ZnCdHg8S4Se6 (C222); r²SCAN; energy relative to the composition-weighted average of CdHg4S2Se3 and ZnHg4S2Se3 in their I-4m2 forms -3.310 meV per atom